{"formula": "zinc-blende cobalt mononitride", "case": "-3% [110] uniaxial strain", "xc": "HSE06", "lowest optical phonon at the zone centre (negative if imaginary) [cm⁻¹]": 656.3}
{"formula": "Ca4BiS2Br", "sg": "I4/mmm", "xc": "PBEsol", "bulk modulus [GPa]": 44}
{"formula": "rhombohedral V2IrC", "sg": "R3m, No. 160", "xc": "PBEsol", "bulk modulus [GPa]": 296}
{"formula": "monoclinic Hf2ZrTi3N6", "sg": "C2/m, No. 12", "case": "+0.8% [100] uniaxial strain", "xc": "rev-vdW-DF2", "density of states within about 0.4 eV of the Fermi level [states/eV per atom]": 0.401}
{"formula": "monoclinic LiYCl4", "sg": "C2/m, No. 12", "xc": "PET-MAD-S 1.6+D3(BJ) (machine-learned potential)", "formation energy [eV/atom]": -2.47}
{"formula": "rhombohedral zirconium disulfide (ZrS2)", "sg": "R-3m, No. 166", "case": "at p = 0.5 GPa", "xc": "r²SCAN+D3(BJ)", "lowest optical phonon at the zone centre (negative if imaginary) [cm⁻¹]": 163.3}
{"formula": "Au2Al2SeS3", "sg": "C2", "case": "on the lattice of Ag2Al2SeS3", "xc": "PBEsol", "calculated smallest direct gap [eV]": 1.819}
{"formula": "trigonal Mg3Zn3S4Se2", "sg": "P3m1, No. 156", "xc": "TASK", "electron effective mass [m_e]": 0.28}